Calculated properties

[DFT-r2SCAN] La₂Ag₃Au₂ [No. 12]: magnitude of C_Q(Au) = 287 MHz, highest-frequency Au NQR line = 145 MHz
[r²SCAN + SOC] Mn₂NbSe₆ [No. 12]: Mn orbital moment for magnetization along [−0.46 0 1] = 0.030 Bohr magnetons, Nb orbital moment for magnetization along [−0.46 0 1] = -0.010 Bohr magnetons, orbital magnetic moment of manganese with spins along the b axis = 0.028 Bohr magnetons